DFT results

- Al2 Ga4 P1 Sb5 [#156]: LDA cell volume per atom 27 Å^3/atom